| crystal | symmetry | system | functional | remark | result |
|---|---|---|---|---|---|
| Pb₂CN₂Cl₂ | C2/m | - | SG4 | - | volume 20.9 Å³/atom |
| Pt₅NiCu₆ | Immm | - | mTASK | - | calculated band gap 0.00 eV |
| alpha-LaS2 | P21/c | - | MS1 | - | calculated band gap 1.07 eV |
| KAgRuCl₆ | P312 | neutral K self-interstitial (Kᵢ), periodic cell with 27 atoms | r²SCAN | - | largest shift of a host atom 0.442 Å |
| Ta₃B₂ | P4/mbm | Sc at the Ta position (Sc_Ta) (12-fold site), 1/18 substitution | SCAN | doubtful: it includes the strain energy of another functional's geometry | substitution energy 1.30 eV |
| YScInAl | P4mm | neutral Sc vacancy, 32-atom cell, from the pure elements | PET-MAD-S 1.6 (machine-learned potential) | - | defect formation energy 1.29 eV |
| Co2AgCu | R3m | (11-20) surface, 5.2 Å film | r²SCAN | - | mean distance to the nearest neighbour 2.418 Å; distance between the film's outermost nuclei 4.425 Å; shortest distance between two atoms 2.292 Å |
| TaIr | - | (101) surface slab, around 11 Å thick, {210} surface in the parent cubic setting, substitutional Pd on the outermost Ir sites | PBEsol | - | mean distance to the nearest neighbour 2.701 Å; height between the outermost atoms 9.486 Å; distance from a replaced site to the nearest atom of the rest of the film 2.715 Å |
| Sr₄HgPb₂ | R3̄m | (112̄0) surface plane, 8.5 Å thick | HSE12 | - | calculated band gap 0.24 eV |
| Sn5Ge7 | P-4m2 | In substituting for Ge (site 4 of 4), 1 in 14 | HSE06 | - | substitution energy 0.46 eV |
| W₂Al₅ | P4/mbm | (100) surface plane, 18.2 Å thick | HISS | - | work function 4.73 eV |
| IrPt | P4/nmm | (100) surface plane, 9.6 Å thick | r²SCAN | - | work function 5.05 eV |
| Cd₇HgS₇Se | R3m | neutral S self-interstitial (Sᵢ), vs. pure elements, 48 atoms/cell | LDA | doubtful: it includes the strain energy of another functional's geometry | defect formation energy 1.01 eV |
| Mg₂CdS₃ | Fdd2 | - | PBEsol | - | volume 23.2 Å³/atom |
| Zn₂SbNi₃O₈ | R3̄m | - | r2SCAN+rVV10 | not the ground state | density of states within about 0.4 eV of the Fermi level 0.191 states/eV per atom; spin polarisation near the Fermi level 95.25 %; largest spin moment on one atom 1.447 μB |
| MnFe₆Ge₆ | P6/mmm | - | r²SCAN | - | net moment 1.31 μB/atom |
| PbGeTeO₆ | P312 | (112̄0) surface plane, 10.2 Å thick | LDA | doubtful: it includes the strain energy of another functional's geometry | surface energy 1.15 J/m2 |
| InGa2Al5As8 | Cm | - | M05-2X | - | calculated widest gap near the Fermi level 3.912 eV; calculated gap between filled and empty levels 3.912 eV |
| Mg₆AuBi₂ | P6̄2m | - | PBEsol+SOC | - | density of states within about 0.4 eV of the Fermi level 0.265 states/eV per atom |
| RhPdZnGa | P4mm | (110) surface plane, 10.7 Å thick | PBEsol | - | surface energy 1.45 J/m2 |
| LaGa₆Al | P4/mmm | - | PBEsol | - | lattice constant a 4.642 Å; lattice constant c 7.279 Å |
| Fr₂NiCl₆ | Fm3̄m | neutral missing Cl atom (V_Cl), periodic cell with 36 atoms | DD-r2SCANH | - | calculated widest gap near the Fermi level 2.855 eV; calculated gap between filled and empty levels 2.855 eV; net spin moment of the cell 1 μB; largest spin moment on one atom 1.297 μB |
| ordered CdS₀.₂₅Te₀.₇₅ | Amm2 | Bi at the Te position (Bi_Te) (site 2 of 2), 1/12 substitution | PBEsol | - | calculated gap between filled and empty levels 0.000 eV |
| Ga₅Al₂P₃Sb₄ | Cm | Ge at the Sb position (Ge_Sb) (site 2 of 4), 1/12 substitution | r²SCAN | - | lattice constant a 7.121 Å; lattice constant b 4.113 Å; lattice constant c 23.81 Å; mean distance from the doped site to its 4 nearest neighbours 2.421 Å; change in volume per atom -1.429 % |
| Ti₂GaC | R3̄m | neutral C self-interstitial (Cᵢ), periodic cell with 64 atoms | PBEsol | - | density of states within about 0.4 eV of the Fermi level 0.406 states/eV per atom |
| W5Ag | Cmmm | (100) surface, 9.1 Å film | PBEsol | - | work function 5.00 eV |
| HfZr₂Zn₃ | P4/mmm | neutral antisite Zr on the Hf sublattice (Zr_Hf), vs. pure elements, 24 atoms/cell | HSE06 | doubtful: it includes the strain energy of another functional's geometry | defect formation energy -0.20 eV |
| SrCaMg₈Ge₆ | I4/mmm | - | PET-OMAD-S (machine-learned potential) | - | shear modulus (Hill average) 27.70 GPa; Young's modulus (Hill average) 69.67 GPa; highest zone-centre vibration of the computed cell 296.7 cm⁻¹; energy of mixing from SrMg4Ge3 and CaMg4Ge3 in the P4/mmm structure 0.683 meV/atom; Poisson's ratio (Hill average) 0.257; longitudinal speed of sound in a polycrystal 4.871 km/s |
| Ti₂IrGe₂ | C2/m | - | PBEsol | - | density of states within about 0.4 eV of the Fermi level 0.657 states/eV per atom |
| Zr₂BiAs | P6₃/mmc | - | HSEsol | - | density of states within about 0.4 eV of the Fermi level 0.241 states/eV per atom |
| CsIF | I4/mmm | - | r2SCAN+SOC | - | mean electron mass 1.11 m_e |
| TaTi₂Sn₂Se₁₀ | C2/m | - | HSE06+D3(BJ) | - | density of states within about 0.4 eV of the Fermi level 0.220 states/eV per atom |